DFT results

[r2SCAN+rVV10] short-circuited SrRuO3/BaTiO3/SrRuO3 (001) capacitor with a tetragonal P4mm film and SrO-terminated electrodes, 17 cation planes thick, ending in TiO2, cubic perovskite SrRuO3 strained to fit the film, abrupt single-domain model, planes counted from the interface that the polarization points away from (remark: not checked against measurements): out-of-plane component of the cation–anion relative polar displacement for cation layer 1 = 0.10 Å, out-of-plane component of the cation–anion relative polar displacement for cation layer 2 = 0.07 Å, out-of-plane component of the cation–anion relative polar displacement for cation layer 3 = 0.08 Å, out-of-plane component of the cation–anion relative polar displacement for cation layer 4 = 0.07 Å, out-of-plane component of the cation–anion relative polar displacement for cation layer 5 = 0.08 Å, out-of-plane component of the cation–anion relative polar displacement for cation layer 6 = 0.07 Å
[ωB97M-V/SMD//B3LYP-D4] third intermediate in the aqueous cleavage of the Si-N bond of Si(OSiH3)2(NH2)-NHSiH3 (a cluster model of silicon oxynitride) by F⁻, 3 further explicit waters, etchant at 1 mol/L, associative path; at this point: adduct: Wiberg bond order between the central Si and the leaving N = 0.61, net atomic charge of the silicon centre from intrinsic atomic orbitals = 1.79 e, IAO-derived partial atomic charge on the N being displaced = -1.18 e, Si-F Wiberg bond order (new bond) = 0.47
[r2SCAN+rVV10] β-Si3N4(0001) with 6.0 NH2 and 6.0 NH per nm², N atom (in C10H24MoN3; bonded to C and Mo; one of 2 alike) of the adsorbed product of the step N-H* + Mo(NtBu)2(NMe2)2 → N-Mo(NtBu)2(NMe2)* + HNMe2, coverage 0.67 per nm² (remark: the product may have lower forms): N–C bond length = 1.44 Å, N–Mo bond length = 1.75 Å, height h above the top non-H atom of the adsorbate-free slab = 2.9 Å
[PBE0-D3(BJ)] gas-phase reaction PF4 → PF3 + F: bond-breaking enthalpy at 298 K = 241.9 kJ/mol, reaction entropy change at 298 K, 1 bar = 129 J/(mol K)
[DD-PBE0 on HSE06 geometries] monoclinic hafnium(IV) oxide in P21/c, Sn–vacancy defect pair (Sn_Hf–V_O), charge +1, spin 1/2, on the O site with 3 Hf at a mean 2.08 Å, about C1 symmetry, nucleus: Hf with 6 O at 2.01 to 2.21 Å, 3.38 Å from the atom with the most spin (remark: this charge is never the stable one): atomic spin population (Voronoi partitioning) = 0.031 electrons
[r2SCAN meta-GGA] amorphous oxide of Ga and Zn in the atomic ratio 1:5, O atom (bonded to 2 Ga and 1 Zn; 3.44 Å from the defect) at an O vacancy holding two H (charge +2; as one H on metal and a hydroxyl; the missing O was bonded to 2 Ga and 1 Zn; nearest metals Ga at 1.4 Å, Zn at 1.9 Å, Ga at 2.3 Å, Zn at 3.6 Å and Zn at 3.6 Å) (remark: not checked against measurements; a learned potential made the glass; includes a lasting rearrangement of the glass; without the cell's charged background, about 0.2 eV higher per unit of positive charge; with the core hole its sign may differ): O 1s binding energy shift in the initial-state approximation, relative to the O mean in the pristine film = 0.11 eV, initial-state O 1s core-level binding energy shift relative to the same atom in the defect-free structure = 0.09 eV
[BEEF-vdW on rescaled rev-vdW-DF2 geometries] substitutional Mg at the Co site 2.1 Å below the Al/Co-terminated CoAl(110) surface (remark: the same calculation in rev-vdW-DF2 missed its lab check on pure metals): E_f(Mg_Co) vs. solid Mg and FM bulk Co = 1.60 eV, energy of the impurity at this site relative to the same kind of site 4.1 Å deep (negative means more stable here) = -0.79 eV
[r2SCAN meta-GGA] oxygen interstitial (O_i) in amorphous InGaZnO4, site whose q = 0 relaxed structure is a peroxide, cation distances 1.94 Å (Zn) and 2.19 Å (In) for one O, 2.16, 2.20 and 2.30 Å (all In) for the other (remark: a learned potential made the glass; not checked against measurements, and a related check on crystals missed; a single hole may be bound too weakly; one site in one model): correlation energy U = -0.25 eV
[HISS] monoclinic zirconium(IV) oxide in P21/c, S substitutional on O, on O bonded to 3 Zr at 2.09 Å on average, magnetization 1 μB per cell at charge +3 and 0 μB per cell at charge +2, not the lowest-energy form at charge +2 (remark: it has rearranged away from the named sites; one charge is never the lowest (negative U); this method missed its lab check): (+2/+3) level relative to the valence band maximum = 1.48 eV, (+2/+3) level's depth below the conduction band minimum = 4.65 eV
[DFT-LDA] anatase TiO2 with 1 Sr for Ti and 1 O vacancy in 16 formula units, lowest arrangement found, stress-free, space group Pm, the ideal anatase cell's axes a ≤ b (remark: not checked against measurements; the cell is polar, so this may be a frozen ferroelectric's response; includes local shifts around the defects): ionic dipole moment per unit volume from formal charges = 6.7 μC cm⁻²
[HSE06 hybrid DFT] near-interface V_O in a Hf0.5Zr0.5O2/SiO2/Si(001) heterostructure, 1.7 Å into the amorphous SiO2 from interface 3, the second interface of SiO2 with Hf0.5Zr0.5O2, at a site bonded to 2 Si (remark: one site in one model; a metastable level; not converged with the cell's size; this method missed its lab check; includes rebonding): mass-weighted atomic displacement on charge capture or emission, ΔQ (+2/+1) = 7.7 amu^½ Å
[HSE06 hybrid DFT] wurtzite GaN with B on 20.8% of the cation sites, stress-free, one quasi-random Ga38B10N48 cell (remark: not checked against measurements): clamped static relative permittivity perpendicular to the c axis = 9.55, c-axis static dielectric constant, strain-clamped = 11.31
[DFT (PBEsol)] Co guest atoms at the symmetric (10-11)[1-210] tilt boundary of hcp Ru, on Ru sites, solute coverage 7.6 atoms/nm² (remark: the functionals differ on the solute's moment): Co impurity moment = 0.00 μB
[LC-ωPBE-D3(BJ)/SMD//B3LYP-D4 with no outer waters] aqueous conversion of C8H5O4⁻ (singlet, protonated at carboxyl O) to C8H5O4⁻ (singlet, closed by a hydrogen bond from an acidic OH to another of its oxygens, protonated at carboxyl O), ligand, in any protonation state: phthalate (remark: not checked against measurements): standard Gibbs free energy change at 25 °C = -23.0 kJ/mol
[r2SCAN + dilute-defect thermodynamics with r2SCAN vibrations] Hf2Si in I4/mcm, Hf on Si's site paired with interstitial Si, lowest such form found (remark: not checked against measurements): log10 of the equilibrium defect concentration per lattice site at 400 °C in the stoichiometric crystal = -54.3, log10 ceq (per lattice site) at 400 °C, Hf-rich by 0.2 at.% = -46.3, log10 ceq (per lattice site) at 400 °C, Si-rich by 0.2 at.% = -59.9
[DFT-LDA] wurtzite-structure ZnO containing 4.17 at.% sodium and 4.17 at.% boron relative to total cations, fully relaxed, single Zn44Na2B2O48 SQS (remark: the same calculation in r2SCAN+rVV10 missed its lab check): high-frequency dielectric constant perpendicular to the c axis = 4.79, εzz^∞ (z ∥ c) = 4.84
[LAK on r2SCAN geometries] amorphous multicomponent oxide with In, Ga and Zn cations in a mole ratio of 5:1:3, Zn atom (bonded to 5 O; 3.82 Å from the defect) at an O vacancy holding two H (charge +2; as one H on metal and a hydroxyl; the missing O was bonded to 3 In and 1 Ga; nearest metals Ga at 1.8 Å, In at 2.3 Å, In at 2.3 Å, In at 2.3 Å and In at 3.5 Å) (remark: such values missed their lab check; a learned potential made the glass): ⁶⁷Zn quadrupolar coupling constant C_Q = -6.8 MHz
[B3LYP-D4/C-PCM] second transition state in the aqueous cleavage of the Si-N bond of Si(OSi(OH)3)(OH)2-NHSiH3 (a cluster model of nitride with silica on it) by F⁻, 3 further explicit waters, etchant at 1 mol/L, associative path; at this point: 2 H transfers: Si(central)–N(leaving) bond length = 1.891 Å, imaginary frequency magnitude = 972 cm⁻¹
[PBEsol on HSE06 geometries] wurtzite GaN in P63mc, interstitial Ni, charge +2, spin 1, about C3v symmetry, nucleus: Ga with 4 N at 1.91 to 2.01 Å and 1 Ni at 2.63 Å, 2.63 Å from the atom with the most spin, mean of 3 alike (remark: the sign means little, as η is near 1): ⁶⁹Ga quadrupole coupling constant = 22.1 MHz
[HSE06 ΔSCF on r2SCAN+rVV10 geometries] α-cristobalite SiO2(101) with 4.9 single silanols per nm², Hf atom (in C12H29HfO4; bonded to 4 O, and to 2 O of the surface) of reacted Hf(OiPr)4 (turned into C12H29HfO4 (with H from the slab, on O)), coverage 0.61 per nm² (remark: not checked against measurements; other products may be lower; less sure for a transition metal in a compound): core-level Hf 4f7/2 binding-energy shift (relative to Hf bonded to 4 O in gaseous Hf(OiPr)4) = 0.24 eV
[optB88-vdW//rev-vdW-DF2] NH3* + Cl* → NH2* + HCl* on Rh(111) (6.0 Cl/nm² precoverage), lateral cell area: 1.01 nm² (remark: the same calculation in rev-vdW-DF2 missed its lab check on clean surfaces' barriers): Ea relative to separately adsorbed reactants = 2.04 eV, reverse reaction barrier with respect to separately adsorbed products = 0.63 eV
[r2SCAN+rVV10] wurtzite ZnO with Cd on 16.7% of the cation sites, stress-free, one quasi-random Zn40Cd8O48 cell (remark: this method missed its lab check): high-frequency dielectric constant perpendicular to the c axis = 4.81, εzz^∞ (z ∥ c) = 4.84
[r2SCAN+rVV10] clean W(110) surface, tetrakis(dimethylamido)hafnium adsorbed on a full inhibitor layer of methoxytrimethylsilane (bound by SiMe3(OMe) → SiC4H11O* + ½ H2; 2.7 per nm²), slab cell with a surface area of 1.48 nm²: minimum Hf(molecule)–H(inhibitor) distance = 3.02 Å, height of the precursor Hf atom above the topmost heavy atom of the undisturbed layer = 2.7 Å, net Bader charge of the adsorbed molecule = 0.00 e
[HSE06 hybrid DFT] zincblende indium monophosphide in F-43m, Zr substitutional on In, in the q = +1 charge state: Zr self-force constant (same in all directions) = 13.1 eV/Å²